Relaxed structures from a DFT study of interstitial H in amorphous In-Ga-Sn oxide (In:Ga:Sn = 4:1:1)

They can include metastable forms and reference structures, such as a clean host or a free molecule. Learned potentials proposed many of the starting structures, and made any amorphous part.

A periodic cell (Ga10HIn40O95Sn10, charge +1), relaxed in HSE06:
156
Lattice="12.6577 0 0 0 12.6577 0 0 0 12.6577" pbc="T T T"
O 2.651 3.675 0.015
O 5.457 1.938 0.123
Ga 3.14 11.975 0.451
O 0.827 7.362 0.582
O 2.698 1.087 0.655
Sn 1.054 2.375 0.674
O 11.239 10.999 0.72
In 7.143 0.793 0.943
O 12.613 4.102 1.001
O 6.552 6.629 1.048
O 10.072 8.116 1
O 4.024 8.684 0.96
O 12.344 1.003 1.101
O 1.639 11.003 1.075
Sn 3.965 2.74 1.195
O 9.122 0.06 1.286
In 7.007 4.489 1.38
Ga 11.804 7.582 1.398
In 9.299 10.507 1.368
In 1.974 8.897 1.493
O 7.418 9.398 1.459
O 10.158 2.601 1.612
O 4.885 4.494 1.582
In 4.51 6.596 1.649
O 4.529 11.55 1.557
Sn 12.64 11.866 1.868
O 8.787 5.419 1.96
In 8.255 7.481 1.971
O 7.462 2.622 2.094
In 10.605 4.456 2.233
O 12.61 9.073 2.268
In 5.438 9.563 2.254
O 2.075 3.004 2.397
In 1.206 5.061 2.492
O 11.855 6.135 2.556
O 2.691 6.496 2.731
In 10.023 1.025 2.922
O 4.542 1.817 2.887
O 6.739 0.234 3.006
Ga 4.963 12.393 3.114
O 11.438 12.215 3.442
O 1.284 0.056 3.474
O 5.132 7.788 3.513
O 2.744 9.375 3.457
O 9.121 10.314 3.46
In 6.449 2.289 3.826
O 5.565 10.745 3.94
Ga 12.454 8.748 4.024
In 2.666 1.835 4.072
O 8.13 7.338 4.078
O 6.374 4.409 4.184
O 0.447 4.612 4.339
O 10.803 8.007 4.314
O 11.23 2.061 4.367
O 10.095 4.628 4.373
In 2.308 11.102 4.441
In 7.536 11.319 4.431
O 3.819 0.063 4.535
O 8.814 0.476 4.644
In 3.048 7.62 4.586
Ga 12.462 0.678 4.717
In 8.182 5.299 4.777
Ga 9.284 8.969 4.762
O 0.373 10.272 4.784
In 11.676 6.018 4.866
O 0.824 7.495 4.937
H 9.581 0.406 5.248
O 3.081 3.564 5.172
In 6.29 7.853 5.342
In 4.767 4.582 5.5
O 7.637 9.455 5.56
O 1.21 1.663 5.652
O 6.107 1.736 5.777
Ga 10.379 3.03 5.757
O 4.42 6.593 5.918
In 1.119 3.791 6.124
O 8.455 3.448 6.189
O 10.227 10.04 6.228
Ga 11.961 10.661 6.167
In 4.876 0.046 6.397
O 2.827 11.338 6.414
O 6.926 11.986 6.423
O 12.373 12.384 6.374
O 7.326 6.217 6.522
O 11.589 4.119 6.605
In 7.958 1.292 6.719
O 10.093 1.399 6.719
O 2.547 8.496 6.73
O 11.418 7.007 6.768
O 1.301 5.817 6.986
Sn 0.7 7.739 7.067
O 5.35 8.875 7.082
In 1.571 0.299 7.442
O 5.21 4.04 7.428
O 3.589 1.083 7.637
O 12.433 9.476 7.553
In 7.216 4.4 7.738
In 6.857 10.319 7.715
Sn 3.489 9.945 7.777
O 1.812 3.484 8.139
In 10.975 5.502 8.072
In 4.574 7.022 8.145
O 8.415 9.011 8.113
Sn 10.42 9.329 8.145
O 4.93 11.338 8.19
In 10.671 0.438 8.47
In 3.752 2.964 8.515
O 8.548 0.704 8.637
O 9.033 5.229 8.643
O 0.009 0.959 8.74
In 8.165 7.15 8.816
Sn 1.402 5.318 8.923
O 2.238 11.189 8.887
O 0.792 7.311 9.12
O 10.674 11.055 9.074
O 3.365 5.63 9.162
O 6.273 6.455 9.282
O 10.325 7.693 9.263
O 3.857 8.68 9.309
O 12.2 4.686 9.424
O 7.39 3.335 9.512
O 7.375 10.953 9.713
In 4.057 12.515 9.767
O 5.889 0.908 10.042
O 2.606 1.262 10.067
Sn 7.815 0.149 10.386
Ga 0.828 1.108 10.373
O 4.499 3.468 10.377
In 8.702 4.506 10.671
In 1.439 10.57 10.672
O 9.997 0.291 10.887
Sn 6.182 2.69 11.02
O 1.392 5.577 11.045
O 8.473 6.66 11.014
O 12.094 9.233 11.027
Sn 0.579 7.513 11.183
O 0.289 12.146 11.173
In 3.41 4.99 11.253
In 11.038 11.133 11.254
In 10.091 7.985 11.428
In 4.141 8.844 11.412
O 6.208 8.776 11.379
Ga 7.368 10.159 11.418
O 3.509 11.208 11.443
O 0.253 2.455 11.48
In 12.156 4.478 11.526
In 6.429 6.637 11.523
O 2.073 8.831 11.52
O 10.252 3.628 11.582
O 7.932 1.758 11.731
O 9.203 9.888 11.742
O 11.536 6.525 11.759
O 6.908 4.461 11.903
O 4.368 6.625 11.988
O 7.161 11.853 12.14
In 10.095 1.689 12.431

A periodic cell (Ga10HIn40O95Sn10, charge +1), relaxed in r2SCAN:
156
Lattice="12.6577 0 0 0 12.6577 0 0 0 12.6577" pbc="T T T"
O 2.611 3.65 0.013
O 5.404 1.88 0.06
Ga 3.065 11.943 0.397
O 2.652 1.06 0.635
O 0.743 7.36 0.584
Sn 1.015 2.351 0.711
O 11.197 10.96 0.687
In 7.137 0.777 0.849
O 4.021 8.682 0.908
O 12.295 0.934 1.007
O 12.581 4.098 0.994
O 6.553 6.611 1.003
O 10.034 8.103 0.973
O 1.555 10.979 0.986
Sn 3.959 2.712 1.179
O 9.156 0.091 1.262
In 9.226 10.551 1.33
In 6.969 4.476 1.423
In 1.96 8.888 1.441
O 4.838 4.498 1.534
Ga 11.753 7.644 1.45
O 7.38 9.417 1.453
In 4.502 6.609 1.587
O 4.393 11.5 1.562
O 10.199 2.571 1.687
Sn 12.575 11.819 1.892
O 7.466 2.579 1.988
In 8.214 7.496 1.961
O 8.739 5.414 2.097
In 10.604 4.453 2.237
O 12.593 9.146 2.276
In 5.379 9.596 2.264
O 2.055 3.001 2.399
In 1.194 5.101 2.422
O 11.835 6.164 2.554
O 2.668 6.544 2.658
O 6.672 0.11 2.788
O 4.574 1.811 2.872
In 9.93 1.039 3.059
Ga 4.891 12.434 3.051
O 1.256 0.045 3.443
O 2.753 9.363 3.401
O 9.121 10.402 3.446
O 5.141 7.783 3.469
O 11.396 12.22 3.494
In 6.694 2.136 3.833
O 6.459 4.356 4.046
Ga 12.456 8.797 4.04
O 5.493 10.782 3.968
In 2.683 1.849 4.059
O 8.133 7.401 4.075
O 0.471 4.633 4.284
O 10.794 8.055 4.271
O 11.264 2.079 4.424
O 10.15 4.638 4.373
In 2.354 11.103 4.379
In 7.508 11.413 4.358
O 3.797 0.094 4.531
O 8.441 0.836 4.507
In 3.075 7.6 4.544
Ga 12.45 0.676 4.748
In 8.22 5.323 4.688
Ga 9.288 9.041 4.744
O 0.407 10.307 4.812
In 11.693 6.044 4.86
O 0.823 7.505 4.906
O 3.107 3.561 5.187
In 6.31 7.861 5.313
In 4.87 4.499 5.382
O 7.635 9.518 5.541
O 1.232 1.646 5.657
O 6.064 1.843 5.806
Ga 10.424 3.097 5.779
O 4.461 6.536 5.835
O 8.479 3.48 6.11
In 1.137 3.819 6.059
O 10.266 10.053 6.217
Ga 11.997 10.687 6.206
In 4.93 0.088 6.369
O 2.876 11.299 6.366
O 6.945 12.016 6.364
O 7.372 6.224 6.505
O 12.397 12.412 6.477
In 8.082 1.273 6.581
O 11.634 4.242 6.586
O 2.602 8.453 6.673
O 11.425 7.097 6.757
O 10.19 1.591 6.899
O 1.352 5.812 6.962
Sn 0.743 7.742 7.042
O 5.379 8.837 7.064
In 1.681 0.233 7.37
O 5.204 4.172 7.397
O 3.626 1.095 7.642
O 12.505 9.493 7.579
In 6.917 10.321 7.633
In 7.255 4.329 7.669
Sn 3.558 9.906 7.724
O 1.726 3.396 8.115
In 10.976 5.606 8.111
In 4.554 6.911 8.06
O 8.454 8.975 8.081
Sn 10.466 9.259 8.108
O 4.967 11.323 8.15
In 3.757 3.04 8.43
In 10.587 0.414 8.527
O 8.474 0.568 8.537
H 0.103 2.167 8.497
O 9.035 5.177 8.62
In 8.113 7.095 8.721
O 0.015 1.224 8.757
O 2.248 11.196 8.825
Sn 1.355 5.265 8.904
O 10.709 11.021 9.034
O 3.332 5.518 9.116
O 0.744 7.258 9.095
O 10.342 7.613 9.233
O 6.232 6.411 9.256
O 3.808 8.604 9.256
O 12.16 4.57 9.391
O 7.384 3.281 9.467
O 7.359 10.9 9.664
In 4.071 12.488 9.733
O 5.88 0.874 10.01
O 2.625 1.244 10.064
Sn 7.79 0.113 10.331
O 4.48 3.432 10.337
Ga 0.901 1.082 10.468
In 8.704 4.437 10.65
In 1.41 10.492 10.584
O 10.024 0.295 10.809
Sn 6.168 2.664 10.988
O 1.361 5.54 11.032
O 8.453 6.604 10.963
O 12.109 9.226 10.957
O 0.248 12.108 10.997
In 3.388 4.94 11.242
Sn 0.547 7.477 11.172
In 11.005 11.089 11.22
O 6.205 8.72 11.333
In 10.039 7.926 11.403
In 4.136 8.813 11.36
Ga 7.356 10.102 11.355
O 3.474 11.167 11.393
O 0.243 2.434 11.488
In 12.12 4.444 11.518
In 6.411 6.571 11.473
O 2.061 8.779 11.51
O 10.23 3.57 11.638
O 7.934 1.719 11.671
O 11.495 6.478 11.675
O 9.193 9.845 11.682
O 6.9 4.418 11.898
O 4.339 6.601 11.943
O 7.195 11.791 12.104
In 10.147 1.606 12.506

A periodic cell (Ga10HIn40O95Sn10, charge +1), relaxed in HSE06:
156
Lattice="12.6577 0 0 0 12.6577 0 0 0 12.6577" pbc="T T T"
O 5.4 1.96 0.096
O 2.684 3.774 0.128
Ga 3.071 12.03 0.397
O 0.746 7.496 0.531
O 2.715 1.151 0.635
Sn 1.077 2.392 0.735
O 11.194 11 0.706
In 7.101 0.791 0.86
O 3.977 8.658 0.863
O 12.386 0.956 0.952
O 12.613 4.109 1.008
O 6.546 6.623 1.004
O 10.072 8.126 0.995
O 1.56 11.04 0.961
O 9.123 0.098 1.275
Sn 4.002 2.787 1.254
In 9.237 10.548 1.331
In 7.017 4.488 1.399
Ga 11.791 7.695 1.471
In 1.96 8.97 1.452
O 7.417 9.397 1.512
O 4.385 11.494 1.53
In 4.502 6.604 1.602
O 10.252 2.54 1.705
O 4.909 4.526 1.689
O 8.861 5.416 1.72
In 8.252 7.449 1.945
Sn 12.592 11.87 1.872
O 7.471 2.592 1.984
In 10.622 4.458 2.195
In 5.391 9.58 2.189
O 12.617 9.187 2.318
O 2.075 3.015 2.451
In 1.211 5.089 2.473
O 11.882 6.189 2.547
O 2.679 6.521 2.688
O 6.643 0.118 2.773
O 4.592 1.834 2.902
Ga 4.883 12.403 3.03
In 9.955 1.018 3.079
O 5.095 7.824 3.434
O 2.712 9.402 3.412
O 9.182 10.523 3.443
O 1.285 0.046 3.466
O 11.453 12.243 3.485
In 6.702 2.124 3.823
O 5.511 10.752 3.901
O 7.997 7.176 3.993
In 2.735 1.867 4.095
O 6.535 4.301 4.12
Ga 12.476 8.855 4.081
O 0.482 4.643 4.329
O 10.159 4.671 4.313
O 10.789 8.134 4.284
In 7.488 11.4 4.307
In 2.353 11.121 4.435
O 3.821 0.089 4.502
O 8.422 0.823 4.462
O 11.3 2.037 4.464
In 3.081 7.641 4.527
Ga 12.521 0.661 4.78
In 8.259 5.273 4.822
In 11.689 6.061 4.799
Ga 9.435 9.256 4.794
O 0.81 7.519 4.9
O 0.424 10.332 4.914
In 6.362 7.871 5.226
O 3.162 3.553 5.267
In 4.886 4.561 5.305
O 7.718 9.474 5.434
O 1.31 1.648 5.677
O 6.096 1.762 5.793
Ga 10.44 2.953 5.846
O 4.517 6.572 5.794
In 1.123 3.796 6.091
O 8.552 3.444 6.15
In 4.95 0.011 6.344
O 10.326 10.159 6.277
O 6.947 11.919 6.341
Ga 12.089 10.733 6.359
O 3.022 11.342 6.376
In 8.033 1.182 6.546
O 7.469 6.219 6.604
O 2.576 8.48 6.607
O 12.557 12.448 6.571
O 11.629 4.084 6.653
O 11.458 6.984 6.714
O 10.104 1.362 6.813
O 1.373 5.799 6.964
Sn 0.744 7.709 7.026
O 5.43 8.839 6.991
O 5.31 4.291 7.324
In 1.818 0.286 7.43
O 12.456 9.411 7.62
O 3.842 1.143 7.68
In 7.346 4.291 7.689
Sn 3.603 9.83 7.714
In 6.898 10.295 7.68
In 4.688 6.833 8.017
O 8.444 8.967 8.045
O 1.823 3.422 8.095
In 11.013 5.535 8.095
Sn 10.434 9.272 8.141
O 4.976 11.274 8.192
In 3.857 3.17 8.255
In 10.383 0.395 8.601
O 8.317 0.642 8.589
O 9.098 5.11 8.679
In 8.177 7.054 8.682
O 2.244 10.948 8.727
H 12.019 2.542 8.867
Sn 1.409 5.263 8.899
O 12.042 1.584 9.039
O 10.662 11.019 9.049
O 3.403 5.482 9.084
O 0.743 7.229 9.071
O 10.311 7.585 9.18
O 3.92 8.473 9.189
O 6.305 6.436 9.29
O 12.224 4.526 9.375
O 2.116 0.828 9.473
O 7.324 3.321 9.507
In 4.036 12.564 9.634
O 7.371 10.879 9.699
O 5.817 0.854 10.11
O 4.337 3.249 10.301
Sn 7.714 0.091 10.388
Ga 0.592 1.126 10.378
In 1.482 10.665 10.577
In 8.7 4.423 10.7
O 9.873 0.211 10.881
O 0.107 12.1 10.947
Sn 6.11 2.676 10.99
O 1.407 5.577 11.003
O 8.492 6.58 10.99
O 11.926 9.129 11.001
Sn 0.528 7.513 11.131
In 3.395 4.883 11.2
In 10.941 11.039 11.242
In 4.085 8.601 11.293
O 3.378 11.427 11.335
In 10.069 7.901 11.426
O 6.149 8.724 11.396
O 2.032 8.86 11.358
Ga 7.318 10.09 11.394
O 0.513 2.549 11.476
In 12.151 4.435 11.512
In 6.46 6.591 11.491
O 10.272 3.489 11.567
O 11.531 6.432 11.636
O 7.874 1.731 11.687
O 9.142 9.81 11.733
O 6.849 4.422 11.887
O 4.365 6.523 11.927
O 7.127 11.782 12.141
In 10.013 1.598 12.529

A periodic cell (Ga10HIn40O95Sn10, charge +1), relaxed in r2SCAN:
156
Lattice="12.6577 0 0 0 12.6577 0 0 0 12.6577" pbc="T T T"
O 5.402 1.869 0.038
O 2.668 3.732 0.079
Ga 3.071 11.972 0.476
O 2.698 1.105 0.571
Sn 1.067 2.384 0.644
O 0.949 7.177 0.602
In 7.091 0.724 0.816
O 1.511 10.969 0.803
O 11.242 11.054 0.839
O 12.286 1.037 0.978
O 12.588 4.07 1.038
O 6.649 6.576 1.046
O 10.052 8.056 1.007
O 4.073 8.652 0.954
O 9.096 0.062 1.239
Sn 3.993 2.715 1.21
Ga 11.814 7.417 1.283
In 7.072 4.439 1.435
In 1.978 8.905 1.376
In 9.264 10.538 1.386
O 10.047 2.642 1.585
O 4.939 4.464 1.568
In 4.555 6.567 1.639
O 7.423 9.409 1.565
O 4.352 11.454 1.645
O 7.409 2.511 1.998
In 8.284 7.469 2.013
Sn 12.641 11.994 1.955
O 12.611 8.953 2.104
In 5.415 9.589 2.306
O 2.032 2.975 2.408
O 8.749 5.315 2.424
In 1.216 5.045 2.471
In 10.702 4.249 2.609
O 11.804 6.085 2.575
O 6.613 0.067 2.78
O 2.768 6.368 2.783
O 4.503 1.742 2.903
In 9.789 1.099 2.963
Ga 4.832 12.408 3.127
O 1.588 12.545 3.098
O 2.69 9.285 3.407
O 5.162 7.773 3.5
O 9.174 10.507 3.511
O 11.464 12.611 3.591
In 6.597 2.119 3.827
Ga 12.493 8.835 3.873
In 2.506 1.705 4.024
O 5.457 10.762 4.035
O 6.415 4.308 4.139
O 8.148 7.507 4.115
O 10.961 2.536 4.199
O 10.82 8.17 4.258
O 0.369 4.675 4.374
In 2.344 11.048 4.381
In 7.478 11.441 4.364
O 8.38 0.858 4.486
O 0.264 10.456 4.53
In 3.096 7.546 4.551
O 3.759 0.049 4.656
In 8.122 5.418 4.653
O 10.119 4.927 4.793
In 11.715 6.269 4.813
Ga 9.269 9.097 4.76
O 0.832 7.627 4.925
Ga 11.857 0.993 5.149
O 3.053 3.426 5.136
In 6.282 7.888 5.347
In 4.798 4.397 5.452
O 0.937 1.656 5.563
O 7.598 9.573 5.557
O 6.036 1.871 5.816
Ga 10.238 3.264 5.788
O 4.425 6.469 5.856
Ga 11.973 10.625 6.043
In 1.199 3.805 6.065
O 10.219 10.08 6.223
O 8.427 3.389 6.296
In 4.946 0.167 6.418
O 2.53 11.161 6.428
O 6.97 12.065 6.408
O 10.445 1.441 6.468
O 7.293 6.226 6.493
In 8.093 1.268 6.559
O 12.245 12.306 6.574
O 11.421 7.111 6.773
O 2.659 8.354 6.809
O 11.601 3.954 6.94
O 1.236 5.808 6.969
Sn 0.751 7.765 7.068
O 5.37 8.83 7.082
In 1.545 0.189 7.414
O 5.11 4.071 7.465
O 12.498 9.514 7.472
O 3.489 1.062 7.569
In 6.9 10.316 7.601
H 11.756 3.373 7.706
In 7.144 4.401 7.723
Sn 3.478 9.941 7.798
O 1.765 3.469 8.113
In 4.517 6.969 8.073
O 8.463 8.967 8.061
Sn 10.469 9.318 8.111
O 4.931 11.348 8.091
In 10.838 0.315 8.31
In 10.963 5.82 8.267
O 8.765 0.742 8.484
In 3.7 2.895 8.562
O 9.021 5.253 8.601
O 0.075 1.11 8.681
In 8.073 7.142 8.777
Sn 1.358 5.287 8.923
O 2.297 11.206 8.988
O 0.704 7.289 9.127
O 10.726 11 9.115
O 3.303 5.653 9.179
O 6.223 6.379 9.261
O 10.387 7.702 9.297
O 3.893 8.672 9.321
O 12.128 4.678 9.444
O 7.399 3.309 9.468
O 7.478 10.983 9.569
In 4.097 12.484 9.777
O 5.935 0.924 9.887
O 2.699 1.325 10.072
Sn 7.915 0.198 10.246
Ga 0.895 1.173 10.321
O 4.525 3.517 10.366
In 8.729 4.454 10.62
In 1.491 10.619 10.841
O 9.998 0.259 10.886
Sn 6.189 2.679 10.987
O 1.359 5.543 11.037
O 8.5 6.645 10.967
O 0.275 12.216 11.067
Sn 0.616 7.496 11.216
O 12.116 9.218 11.153
In 3.404 5.001 11.264
O 6.301 8.755 11.31
Ga 7.409 10.185 11.277
In 11.072 11.146 11.31
O 0.349 2.528 11.42
In 4.217 8.844 11.41
O 10.273 3.562 11.529
In 6.467 6.581 11.515
In 10.072 8.004 11.456
O 3.585 11.205 11.475
O 7.941 1.751 11.65
In 12.127 4.479 11.586
O 2.123 8.798 11.557
O 9.218 9.919 11.757
O 6.97 4.429 11.918
O 11.536 6.551 11.89
O 4.414 6.619 11.993
O 7.124 11.855 11.982
In 10.14 1.639 12.46

A periodic cell (Ga10HIn40O95Sn10, charge +1), relaxed in HSE06:
156
Lattice="12.6577 0 0 0 12.6577 0 0 0 12.6577" pbc="T T T"
O 5.426 1.912 0.044
O 2.707 3.717 0.066
Ga 3.057 11.966 0.482
O 2.714 1.105 0.573
Sn 1.093 2.394 0.633
O 0.851 7.245 0.568
In 7.093 0.754 0.823
O 1.503 10.966 0.838
O 11.231 11.065 0.863
O 12.327 1.045 0.969
O 12.635 4.081 1.007
O 6.631 6.584 1.042
O 10.06 7.965 0.984
O 4.031 8.639 0.957
Sn 4.005 2.718 1.215
O 9.089 0.092 1.261
In 7.05 4.444 1.418
Ga 11.804 7.444 1.366
In 1.946 8.912 1.395
In 9.236 10.595 1.388
O 10.081 2.638 1.593
O 4.935 4.47 1.6
In 4.536 6.562 1.635
O 7.429 9.413 1.555
O 4.351 11.442 1.634
O 7.412 2.534 2.014
In 8.27 7.474 1.992
Sn 12.643 12.018 1.952
O 12.606 8.951 2.172
In 5.412 9.575 2.279
O 2.046 2.967 2.403
O 8.716 5.317 2.41
In 1.207 5.001 2.507
In 10.648 4.265 2.614
O 11.798 6.053 2.594
O 6.614 0.084 2.775
O 2.732 6.373 2.757
O 4.506 1.739 2.894
In 9.799 1.108 2.979
Ga 4.843 12.394 3.109
O 1.578 12.542 3.115
O 2.666 9.287 3.425
O 5.146 7.775 3.491
O 9.157 10.5 3.504
O 11.475 12.626 3.584
In 6.596 2.117 3.832
Ga 12.486 8.831 3.935
In 2.526 1.703 4.024
O 5.491 10.749 3.992
O 8.13 7.509 4.085
O 10.954 2.536 4.209
O 6.417 4.291 4.188
O 10.815 8.151 4.291
O 0.38 4.674 4.401
In 2.324 11.052 4.388
In 7.476 11.436 4.366
O 8.386 0.838 4.486
In 3.079 7.543 4.534
O 3.775 0.033 4.633
In 8.106 5.438 4.631
O 0.263 10.445 4.583
O 10.09 4.914 4.77
In 11.707 6.237 4.833
Ga 9.263 9.094 4.755
O 0.831 7.609 4.942
Ga 11.875 1 5.147
O 3.066 3.438 5.121
In 6.272 7.901 5.337
O 0.951 1.667 5.549
In 4.788 4.433 5.464
O 7.6 9.555 5.556
O 6.066 1.817 5.809
Ga 10.239 3.257 5.799
O 4.409 6.495 5.853
In 1.222 3.803 6.074
Ga 11.973 10.629 6.087
O 10.218 10.08 6.233
O 8.443 3.348 6.332
In 4.943 0.154 6.404
O 2.559 11.185 6.422
O 6.966 12.037 6.409
O 10.455 1.421 6.463
O 7.285 6.217 6.47
In 8.1 1.237 6.558
O 12.272 12.313 6.578
O 11.452 7.051 6.775
O 2.633 8.382 6.826
O 11.604 3.958 6.922
O 1.283 5.808 6.972
Sn 0.747 7.748 7.072
O 5.357 8.85 7.066
In 1.565 0.195 7.425
O 5.148 4.043 7.447
O 3.492 1.081 7.522
O 12.463 9.48 7.486
In 6.886 10.315 7.614
H 11.758 3.416 7.71
In 7.175 4.393 7.702
Sn 3.473 9.952 7.791
O 1.812 3.482 8.106
In 4.522 7.008 8.083
O 8.441 8.983 8.079
Sn 10.438 9.352 8.126
O 4.92 11.359 8.097
In 10.849 0.324 8.292
In 10.987 5.843 8.323
O 8.773 0.73 8.496
In 3.731 2.882 8.538
O 9.036 5.274 8.608
O 0.085 1.084 8.691
In 8.083 7.148 8.778
Sn 1.389 5.29 8.915
O 2.294 11.197 8.97
O 0.683 7.268 9.115
O 10.718 11.025 9.114
O 3.324 5.68 9.174
O 6.223 6.442 9.264
O 10.36 7.725 9.27
O 3.91 8.702 9.317
O 12.173 4.641 9.403
O 7.397 3.35 9.477
O 7.457 10.987 9.594
In 4.12 12.469 9.795
O 5.948 0.92 9.917
O 2.705 1.279 10.033
Sn 7.925 0.192 10.262
Ga 0.906 1.148 10.327
O 4.522 3.5 10.349
In 8.73 4.478 10.627
In 1.502 10.611 10.806
O 9.981 0.241 10.937
Sn 6.197 2.691 10.977
O 1.383 5.551 11.021
O 8.49 6.661 10.964
O 12.071 9.209 11.143
O 0.283 12.187 11.066
In 3.413 4.992 11.246
Sn 0.578 7.492 11.191
Ga 7.402 10.188 11.302
In 11.073 11.141 11.329
O 0.391 2.521 11.411
In 4.186 8.816 11.41
O 6.267 8.778 11.357
O 10.278 3.562 11.504
In 6.465 6.607 11.513
In 10.084 7.994 11.455
O 2.094 8.789 11.511
O 3.561 11.206 11.474
O 7.94 1.759 11.644
In 12.149 4.459 11.552
O 11.521 6.496 11.707
O 9.211 9.902 11.78
O 6.968 4.443 11.915
O 4.415 6.604 11.991
O 7.153 11.867 12.007
In 10.106 1.664 12.457

A periodic cell (Ga10HIn40O95Sn10, charge -1), relaxed in r2SCAN:
156
Lattice="12.6577 0 0 0 12.6577 0 0 0 12.6577" pbc="T T T"
O 5.439 1.887 0.08
Ga 3.104 11.945 0.476
O 2.701 1.068 0.62
Sn 1.075 2.372 0.641
O 0.846 7.333 0.611
O 1.548 10.88 0.633
O 11.227 11.015 0.738
In 7.143 0.771 0.888
O 12.344 0.963 0.942
O 4.051 8.678 0.948
O 12.613 4.089 1.008
O 6.572 6.611 1.044
O 10.068 8.138 1.035
Sn 3.985 2.721 1.191
O 9.143 0.087 1.333
In 7.011 4.463 1.426
Ga 11.806 7.59 1.409
In 9.27 10.551 1.372
O 4.887 4.496 1.508
In 1.99 8.913 1.452
O 7.399 9.426 1.526
In 4.525 6.601 1.631
O 4.427 11.485 1.619
O 10.221 2.556 1.74
Sn 0.022 11.856 1.852
O 7.473 2.571 2.046
O 8.788 5.418 1.999
In 8.248 7.49 1.977
O 2.169 3.087 2.313
In 10.613 4.438 2.307
O 12.623 9.113 2.251
In 5.395 9.605 2.324
In 1.198 5.07 2.479
O 11.864 6.152 2.573
O 2.72 6.452 2.733
O 6.624 0.116 2.84
O 4.531 1.79 2.91
O 1.682 12.248 2.943
In 9.887 1.03 3.119
Ga 4.821 12.46 3.121
O 2.745 9.273 3.442
O 5.16 7.782 3.499
O 9.147 10.476 3.493
O 11.553 12.405 3.496
H 0.595 1.697 3.563
In 6.654 2.14 3.875
In 2.49 1.801 4.015
Ga 12.446 8.802 4.016
O 5.43 10.801 4.04
O 6.394 4.363 4.066
O 8.123 7.416 4.087
O 0.435 4.613 4.34
O 10.781 8.072 4.27
O 10.07 4.768 4.404
In 2.375 11.017 4.444
In 7.473 11.442 4.401
O 3.727 0.122 4.628
O 8.398 0.837 4.587
O 10.984 2.205 4.555
In 3.058 7.535 4.581
Ga 9.269 9.064 4.748
Ga 12.332 0.969 4.816
In 8.124 5.359 4.763
O 0.36 10.338 4.768
In 11.677 6.072 4.918
O 0.794 7.525 4.937
O 3.029 3.506 5.161
In 6.286 7.891 5.341
In 4.797 4.427 5.42
O 7.606 9.55 5.528
O 1.199 1.608 5.857
O 6.043 1.884 5.863
Ga 10.274 3.266 5.896
O 4.419 6.492 5.857
O 8.353 3.605 6.149
In 1.111 3.81 6.14
Ga 11.911 10.759 6.106
O 10.209 10.062 6.201
In 4.9 0.14 6.411
O 6.905 12.046 6.403
O 12.08 12.502 6.434
O 7.291 6.293 6.539
O 2.662 11.277 6.466
O 11.566 4.409 6.591
In 8.048 1.315 6.674
O 2.607 8.448 6.741
O 11.369 7.234 6.817
O 1.275 5.864 6.984
O 10.057 1.87 7.111
Sn 0.717 7.816 7.068
O 5.372 8.837 7.075
O 5.131 4.153 7.442
In 1.561 0.234 7.483
O 12.493 9.595 7.513
O 3.598 1.054 7.725
In 6.896 10.346 7.666
In 7.162 4.441 7.762
Sn 3.494 9.935 7.814
In 4.572 6.943 8.067
O 8.452 8.989 8.055
Sn 10.478 9.27 8.082
O 4.94 11.33 8.132
O 1.772 3.496 8.162
In 10.96 5.718 8.166
In 10.731 0.385 8.374
O 8.56 0.383 8.517
In 3.727 2.969 8.524
O 9.014 5.246 8.649
O 0.048 0.978 8.737
In 8.12 7.168 8.834
Sn 1.355 5.332 8.929
O 2.293 11.176 9.004
O 0.712 7.327 9.12
O 10.683 10.991 9.073
O 3.322 5.643 9.166
O 6.26 6.363 9.273
O 10.336 7.673 9.296
O 3.918 8.624 9.294
O 12.14 4.699 9.438
O 7.435 3.26 9.466
O 7.318 10.882 9.715
In 4.076 12.507 9.765
O 5.929 0.872 9.994
O 2.645 1.293 10.148
O 4.576 3.514 10.329
Sn 7.87 0.098 10.351
Ga 0.85 1.129 10.366
In 8.746 4.431 10.656
O 9.994 0.268 10.909
In 1.512 10.622 10.889
Sn 6.211 2.647 10.997
O 8.488 6.63 11.019
O 1.37 5.574 11.052
O 12.051 9.187 11.139
O 0.243 12.171 11.101
In 3.413 4.98 11.234
Sn 0.567 7.503 11.205
In 11.04 11.111 11.232
O 0.262 2.487 11.443
O 6.256 8.696 11.38
In 4.186 8.824 11.393
Ga 7.359 10.118 11.415
In 12.125 4.47 11.548
In 6.442 6.551 11.523
In 10.082 7.982 11.465
O 2.114 8.752 11.459
O 3.631 11.183 11.465
O 7.948 1.721 11.698
O 10.244 3.572 11.686
O 11.518 6.507 11.823
O 9.191 9.882 11.761
O 6.95 4.415 11.905
O 4.377 6.612 11.982
O 7.19 11.81 12.136
In 10.22 1.587 12.56
O 2.68 3.613 12.578
